Mn1 Ni1 Se2 (space group P-4m2) was studied in r2SCAN+rVV10, where its calculated band gap equals 0.00 eV. Within DFT-LDA, AgAu6In (space group P-6m2) is found to have a calculated band gap of 0.00 eV. ordered Cs0.5Rb0.5ZnSb0.5P0.5 (space group P3m1) (superlattice with 1/1 periodicity) was studied in WC, where its calculated band gap equals 0.00 eV. Within SCAN, c-titanium(IV) sulfide is found to have a calculated band gap of 0.00 eV. When TiS2 (CdI2 type, P-3m1) is measured, the band gap is 0.3 eV (single crystal). Within HSE, ordered SnSe0.5S0.5 (space group P-1) (superlattice with 2/2 periodicity) is found to have a calculated band gap of 0.70 eV. Y2Fe2In (space group Cmmm) was studied in DFT-LDA, where its calculated band gap equals 0.00 eV. Within WC, aluminium (space group Cmcm) is found to have a calculated band gap of 0.00 eV. Experimentally, Al (phase not stated) has a band gap of 0 eV (a metal, no gap). Within GGA-PBEsol, ordered Sn0.5Ge0.5O2 (space group Cmmm) is found to have a calculated band gap of 0.93 eV.